| compound | case | functional | remark | result |
|---|---|---|---|---|
| a-InGaZnO₄ surface at a coverage of 6.9 OH/nm² | band of the Si-O stretch of O bonded to Ga and Si (mixed with the Ga-O stretch of O bonded to Ga and Si; one mode per cell) at the reacting site after the step O-H* + SiMe3(NMe2) → O-SiMe3* + HNMe2, slab model with a cell area of 1.2 nm² | r2SCAN+rVV10 | one small patch, and a learned potential made the glass; the product may have lower forms | mean length of the stretching bonds 1.633 Å; Cartesian force constant between the bond's two atoms (along the bond) 25.5 eV/Å²; share of the named motion in the band 71 % |
| clean Mo(110) surface | band of the antisymmetric C-H stretch of CH3 bonded to three Mo (the higher in wavenumber of 2 such; one mode per cell) at the reacting site after the step NMe2* → NMe* + CH3* (earlier: NMe2 is adsorbed alone), slab model with a cell area of 1.1 nm² | rev-vdW-DF2 | the product may have lower forms | mean length of the stretching bonds 1.123 Å |
| α-cristobalite SiO2(101) with 4.9 single silanols per nm² | band of the symmetric C-H stretch of CH2 bonded to C and O (one mode per cell) at the reacting site after the step O-H* + SiMe3(OEt) → O-SiMe2(OEt)* + CH4, 1.6 nm² cell | DFT-PBEsol | the product may have lower forms | mean length of the stretching bonds 1.108 Å |
| hydroxylated (-111)-oriented monoclinic HfO₂ surface with 2.3 × 10¹⁴ terminal and 2.3 × 10¹⁴ bridging OH per cm² | band of the antisymmetric C-H stretch of CH3 bonded to Al (2 modes per cell) at the reacting site after the step O-H* + AlMe3 → O-AlMe2* + CH4, slab model with a cell area of 1.3 nm² | DFT-PBEsol | the product may have lower forms | mean length of the stretching bonds 1.105 Å |